First-principles data

r2SCAN meta-GGA predicts that Mg2HfO4 (C2/m) has a maximum zone-centre phonon frequency ω_max of the modelled cell of 734.6 cm-1.

DFT (PBEsol) gives BeHg2Zn2Se5 (I-4m2) (under uniaxial strain of -1.2% in the [100] direction) a strain energy of 0.699 meV per atom and a uniaxial normal stress (compression negative) of -0.797 GPa.

r2SCAN meta-GGA predicts that PdAuIn2 (P-3m1) ((0001) plane strained biaxially by +3%) has a relative change in the (0001) interplanar spacing of -1.828 %.

PET-OMat-S (machine-learned potential) gives LuCu2GaS4 (I-4) a mean atomic volume of 20.8 Å3/atom.

TM predicts that FeRh2Sb (I4/mmm) has a net magnetic moment μ of 0.83 μ_B/atom. Experiment gives FeRh2Sb (phase not stated) a saturation moment per atom of 0.7 μB (77 K, in 7 kOe).

DFT (PBEsol) gives HfZrGe2O8 (I-4m2) ((100) plane strained biaxially by -1.5%) a strain energy of 8.212 meV per atom and an average in-plane stress (σxx + σyy)/2 (tensile > 0) of -7.719 GPa.

TM gives Ra4AsP3H4 (R3m) a ΔEf of -0.71 eV atom⁻¹.

DFT (PBEsol) predicts that SrMg2PAs (P3m1) has a static dielectric constant of 14.7.